When orthorhombic CaCuPd3Zn2 (space group Fmm2) is calculated with DFT-r2SCAN, the mean separation ⟨d⟩ between palladium and its 11 closest neighbors is 2.801 Å.